r²SCAN+SOC run on ordered Sr1.5Ca0.5Zn in P4mm finished: density of states within about 0.2 eV of the Fermi level = 0.822 states/eV per atom